First-principles data

PBEsol on HSE06 geometries predicts that C on O's site next to Zr on Hf's site in monoclinic HfO2 (space group P21/c) (charge +1, spin 1/2, on the O site with 3 Hf at a mean 2.08 Å, about C1 symmetry, nucleus: O with 2 Hf at 2.04 to 2.13 Å and 1 Zr at 2.10 Å, 2.74 Å from the atom with the most spin) has a ¹⁷O A_iso of -4.95 MHz, a ¹⁷O anisotropic HFCC A_aniso (A∥ = A_iso + 2A_aniso) of -4.40 MHz, an e²qQ/h for ¹⁷O of 0.42 MHz and a net spin within the atom's Voronoi cell of 0.035 electrons.
r2SCAN on HSE06 geometries predicts that C on Al's site next to Zn on Al's site in α-Al2O3 (space group R-3c) (charge +1, spin 1/2, about C1 symmetry, nucleus: O with 2 Al at 1.83 to 1.91 Å and 1 Zn at 1.94 Å, with the most spin) (remark: in a test radical the isotropic part was over 25% off the all-electron value) has a ¹⁷O A_iso of -87.6 MHz and a ¹⁷O anisotropic HFCC A_aniso (A∥ = A_iso + 2A_aniso) of -106 MHz.
hybrid DFT (HSE06) predicts that a defect pair of C substituting for O and Ca substituting for Zr in baddeleyite (zirconium(IV) oxide) (charge -1, spin 1/2, on the O site with 3 Zr at a mean 2.09 Å, about C1 symmetry, nucleus: O with 3 Zr at 2.06 to 2.10 Å, 2.77 Å from the atom with the most spin) has a ¹⁷O A_iso of -12.8 MHz, a ¹⁷O anisotropic HFCC A_aniso (A∥ = A_iso + 2A_aniso) of -4.40 MHz, an e²qQ/h for ¹⁷O of -0.83 MHz, an EFG asymmetry (Vxx − Vyy)/Vzz of 0.77, a net spin within the atom's Voronoi cell of 0.029 electrons and a PAW-sphere s spin population of the atom of 0.002 electrons.